| Crystal | Symmetry | System | experiment | Theory | Remark | Surface energy γ [J m⁻²] |
|---|---|---|---|---|---|---|
| wurtzite cadmium telluride | P6₃mc, no. 186 | (112̄0) face, 9.2 Å film | - | DFT (r2SCAN) | - | 0.2 |
| gamma′-trinickel aluminide | Pm3̄m, no. 221 | (111) face, 8.1 Å film | - | optB88-vdW | doubtful: it includes the strain energy of another functional's geometry | 2.2 |
| Ge2 Se2 Sn1 Te1 | P3m1, no. 156 | (112̄0) face, 4.2 Å film | - | optB88-vdW | doubtful: it includes the strain energy of another functional's geometry | 0.3 |
| YTaSi2 | Pmc21 | (010) surface, 10.6 Å film | - | RPBE | doubtful: it includes the strain energy of another functional's geometry | 1.3 |
| Pt2Si | I4/mmm | (100) surface, 3.9 Å film | - | DFT (PBE) | doubtful: it includes the strain energy of another functional's geometry | 1.4 |
| bct tin | I4/mmm, no. 139 | (101) face, 11.0 Å film | Sn (I41/amd): mean surface energy 0.685 J/m² (in Sn vapour, wire stretching) | DFT (PBE) | - | 0.3 |
| Pt2GeSi | P21/c | (001) surface, 7.3 Å film | - | r²SCAN+rVV10 | doubtful: it includes the strain energy of another functional's geometry | 1.6 |
| Cu1 O2 Pt1 | Pmna, no. 53 | (110) face, 6.6 Å film | - | DFT (r2SCAN) | doubtful: it includes the strain energy of another functional's geometry | 1.5 |